Calculated properties

With ωB97M(2)//PBE0-D3(BJ), we obtain for the gas-phase reaction InMe2(OiPr) → InMe2 + OiPr (remark: not checked against measurements) an enthalpy of bond dissociation at 298 K of 346.4 kJ mol⁻¹.
With r2SCAN on r2SCAN+rVV10 geometries, we obtain for a wurtzite AlN (0001) slab model (space group P63mc, 7 cation layers, no substrate) (no adsorbates) (remark: not checked against measurements; unsure, as the film's gap is nearly or fully closed in r2SCAN+rVV10; it may have no barrier to the lower form; only metastable) a vacuum level offset ΔE_vac (positive polar face minus negative polar face) of -2.36 eV.
Calculations on an O atom (bonded to 1 In, 1 Ga and 2 Zn; 3.03 Å from the defect) at an O vacancy (charge 0; the missing O was bonded to 1 In and 3 Zn; nearest metals Zn at 1.6 Å, Zn at 1.8 Å, In at 1.9 Å, Zn at 2.5 Å and Ga at 3.3 Å) in InGaZnO4 in the amorphous phase with LAK on r2SCAN geometries (remark: such values missed their lab check; a learned potential made the glass) yield a ¹⁷O quadrupole coupling constant (C_Q) of 3.03 MHz.
Calculations on the reaction GeH4 → GeH3* + H* (with the H going to the surface's O, opening one of the surface's Si-O bonds) on dried amorphous SiO2 surface exposing strained Si sites (free OH density 1.4 nm⁻²) (cell footprint 1.45 nm², gas pressure set to 10 Pa) with transition-state theory on optB88-vdW//r2SCAN+rVV10 (remark: r2SCAN+rVV10 missed its lab check on sticking probabilities; one patch of a glass that a learned potential made; the slab has a lower form) yield a kB T² d ln k/dT for the reaction from the adsorbed state at 250 °C of 1.27 eV, a log10 of the forward rate constant from the adsorbed state (s⁻¹) at 250 °C of -0.2, a log10 of the reverse rate constant in s⁻¹ at 250 °C of -5.4 and a log10 of the reaction probability at 250 °C of -11.3.
Calculations on the reaction Zr(CH3)4* → Zr(CH3)4(g) at the added Zr atom (originally bonded to 6 F) on β-ZrF4(100) decorated with a single ZrF4 unit (surface area of 1.54 nm² per cell) with RPBE//r2SCAN+rVV10 (remark: not checked against measurements) yield an etch product desorption energy of -0.06 eV.
Calculations on the aqueous conversion of [Fe(NH3)(H2O)5]²⁺ (octahedral, quintet) to [Fe(NH3)(H2O)4]²⁺ (trigonal bipyramidal, quintet) (equation balanced using liquid H2O) with PBE0-D3(BJ)/SMD//B3LYP-D4 with no outer waters (remark: not checked against measurements) yield a ΔG⦵ at 25 °C of 9.5 kJ mol⁻¹.
With harmonic transition-state theory on RPBE//rev-vdW-DF2, we obtain for the reaction Al(CH3)Cl* → AlCl* + CH3* on Al/Co-terminated CoAl(110) a log10 of the forward rate coefficient in s⁻¹ at 200 °C of 7.6, a log10 of the forward rate coefficient in s⁻¹ at 300 °C of 8.3, a log10 of the forward rate coefficient in s⁻¹ at 400 °C of 8.7 and a base-10 logarithm of the per-site reverse rate constant in s⁻¹ at 300 °C and unit coverages of 7.7.
Calculations on the reaction AlH(acac)* → Al(acac)* + H* on Mo(110) (acac: acetylacetonate) with optB88-vdW//rev-vdW-DF2 (remark: this method puts whole depositions too far uphill) yield a reaction energy with each species adsorbed separately of -0.24 eV.
With optB88-vdW//r2SCAN+rVV10, we obtain for the reaction N-H* + WF6 → N-WF5* + HF at a full inhibitor layer of acetic acid (bound by AcOH + NH2* → C2H3O2* + NH3; 4.3 per nm²), less one molecule per cell, on a-Si3N4 with 4.3 NH2/nm² and 4.3 NH/nm² (A = 1.16 nm² per cell) (remark: not checked against measurements; its edge-sharing tetrahedra may be unusually reactive; one patch of a glass that a learned potential made; the slab has a lower form) a ΔETS (vs. separated reactants) of 0.50 eV, an activation energy Ea referenced to the adsorbed state of 1.22 eV, a ΔETS = ETS(with inhibitor) − ETS(without inhibitor), best site on each surface of 0.99 eV, a ΔE_rxn (separated reactants → adsorbed products) of -0.91 eV and a net reaction energy with reactants and products at infinite separation of -0.24 eV.
Calculations on w-Ga0.75Sc0.25N:La with La at 4.17% of cation sites (zero external stress, single Ga34Sc12La2N48 SQS cell, concerted ferroelectric switching via layered hexagonal geometry) with DFT (LDA) (remark: not checked against measurements) yield a polarisation switching barrier of 247.1 meV per formula unit, an energy of the polarization-reversed state with respect to the starting state, for a fixed dopant arrangement of 7.0 meV per formula unit and a spontaneous polarisation along c, taken as half the switched charge of 119.2 μC cm⁻².
With rev-vdW-DF2, we obtain for CH3C(C)CHC(C)CH2 on the (10-15) surface of ruthenium a net Bader charge of the adsorbate of -1.24 e, a work-function difference between the surface with and without the adsorbate, one adsorbate per 1.35 nm² of -0.51 eV and a highest harmonic wavenumber of the adsorbate of 3061 cm-1.
With LAK on r2SCAN geometries, we obtain for an O atom (bonded to 3 In; 3.76 Å from the defect) at interstitial H (charge -1; as a hydroxyl; nearest metals In at 2.2 Å, In at 2.4 Å, In at 2.5 Å, In at 3.0 Å and In at 3.4 Å) in In2O3 in the amorphous phase (remark: such values missed their lab check; a learned potential made the glass; it may ionize in a larger cell; metals trap two of the electrons, and in HSE06 such forms are almost never as stable as charge +1) a ¹⁷O quadrupole coupling constant (C_Q) of 4.19 MHz.